DFT results

According to DFT-r2SCAN, La₂Ir₄GaGe₃ in P4̄m2 has a PDOS(EF) of germanium 4p orbitals per eV per atom of Ge of 0.41.
At the DFT-r2SCAN level, Sc₃Pt₇Si₄ in C2/m shows a PDOS(EF) of scandium 3d orbitals per eV per atom of Sc of 0.57, a PDOS(EF) of platinum 5d orbitals per eV per atom of Pt of 0.26 and a PDOS(EF) of silicon 3p orbitals per eV per atom of Si of 0.33.
According to DFT-r2SCAN, YRuCu in Imma has a PDOS(EF) of yttrium 4d orbitals per eV per atom of Y of 0.47, a PDOS(EF) of ruthenium 4d orbitals per eV per atom of Ru of 0.77 and a PDOS(EF) of copper 3d orbitals per eV per atom of Cu of 0.12.
At the DFT-r2SCAN level, La₂Ir₄GeP₃ in P4̄m2 shows a PDOS(EF) of lanthanum 5d orbitals per eV per atom of La of 0.69, a PDOS(EF) of lanthanum 4f orbitals per eV per atom of La of 0.12, a PDOS(EF) of iridium 5d orbitals per eV per atom of Ir of 0.43, a PDOS(EF) of germanium 4s orbitals per eV per atom of Ge of 0.086, a PDOS(EF) of germanium 4p orbitals per eV per atom of Ge of 0.34 and a PDOS(EF) of phosphorus 3p orbitals per eV per atom of P of 0.29.
According to DFT-r2SCAN, LaGaSi in P6₃/mmc has a PDOS(EF) of lanthanum 5d orbitals per eV per atom of La of 0.26, a PDOS(EF) of lanthanum 4f orbitals per eV per atom of La of 0.11, a PDOS(EF) of gallium 4s orbitals per eV per atom of Ga of 0.062, a PDOS(EF) of gallium 4p orbitals per eV per atom of Ga of 0.14 and a PDOS(EF) of silicon 3p orbitals per eV per atom of Si of 0.11.
According to DFT-r2SCAN, Hf₂Ir₂Au in P4/mbm has a PDOS(EF) of hafnium 5d orbitals per eV per atom of Hf of 0.72, a PDOS(EF) of iridium 5d orbitals per eV per atom of Ir of 0.28 and a PDOS(EF) of gold 5d orbitals per eV per atom of Au of 0.059.
According to DFT-r2SCAN, Y₂Rh₂Zn in Immm has a PDOS(EF) of yttrium 4d orbitals per eV per atom of Y of 0.55, a PDOS(EF) of rhodium 4d orbitals per eV per atom of Rh of 0.30 and a PDOS(EF) of zinc 3d orbitals per eV per atom of Zn of 0.012.
At the DFT-r2SCAN level, Y₃IrPd₂Sn₃ in P6̄2m shows a PDOS(EF) of yttrium 4d orbitals per eV per atom of Y of 0.55, a PDOS(EF) of iridium 5d orbitals per eV per atom of Ir of 0.27, a PDOS(EF) of palladium 4d orbitals per eV per atom of Pd of 0.13, a PDOS(EF) of tin 5s orbitals per eV per atom of Sn of 0.011 and a PDOS(EF) of tin 5p orbitals per eV per atom of Sn of 0.37.
According to DFT-r2SCAN, Ba₂Ag₇Zn in P4̄m2 has a PDOS(EF) of barium 5d orbitals per eV per atom of Ba of 0.59, a PDOS(EF) of silver 4d orbitals per eV per atom of Ag of 0.029 and a PDOS(EF) of zinc 3d orbitals per eV per atom of Zn of 0.004.
According to DFT-r2SCAN, MnCo₃ in Pmmn has a PDOS(EF) of manganese 3d orbitals per eV per atom of Mn of 0.39 and a PDOS(EF) of cobalt 3d orbitals per eV per atom of Co of 0.88.
According to DFT-r2SCAN, skutterudite YRu₄P₁₂ has a PDOS(EF) of yttrium 4d orbitals per eV per atom of Y of 0.073, a PDOS(EF) of ruthenium 4d orbitals per eV per atom of Ru of 0.21 and a PDOS(EF) of phosphorus 3p orbitals per eV per atom of P of 0.23.
At the DFT-r2SCAN level, MoNi₆Zn in Pmm2 shows a PDOS(EF) of molybdenum 4d orbitals per eV per atom of Mo of 1.16, a PDOS(EF) of nickel 3d orbitals per eV per atom of Ni of 0.65 and a PDOS(EF) of zinc 3d orbitals per eV per atom of Zn of 0.019.
According to r2SCAN+rVV10, CeAg3Cl8 in R-3m has a PDOS(EF) of silver 4d orbitals per eV per atom of Ag of 1.02, a PDOS(EF) of cerium 5d orbitals per eV per atom of Ce of 0.076, a PDOS(EF) of cerium 4f orbitals per eV per atom of Ce of 0.24 and a PDOS(EF) of chlorine 3p orbitals per eV per atom of Cl of 0.48.
According to DFT-r2SCAN, La₅MgS₈ in I4̄ has a PDOS(EF) of lanthanum 5d orbitals per eV per atom of La of 0.72, a PDOS(EF) of lanthanum 4f orbitals per eV per atom of La of 0.20 and a PDOS(EF) of sulfur 3p orbitals per eV per atom of S of 0.053.
According to DFT-r2SCAN, TaMnIrPt in Pmmm has a PDOS(EF) of tantalum 5d orbitals per eV per atom of Ta of 0.60, a PDOS(EF) of manganese 3d orbitals per eV per atom of Mn of 0.74, a PDOS(EF) of iridium 5d orbitals per eV per atom of Ir of 0.26 and a PDOS(EF) of platinum 5d orbitals per eV per atom of Pt of 0.16.
At the DFT-r2SCAN level, Ti10Al3Sb3 in P-62m shows a PDOS(EF) of titanium 3d orbitals per eV per atom of Ti of 0.89, a PDOS(EF) of aluminum 3p orbitals per eV per atom of Al of 0.089, a PDOS(EF) of antimony 5s orbitals per eV per atom of Sb of 0.003 and a PDOS(EF) of antimony 5p orbitals per eV per atom of Sb of 0.056.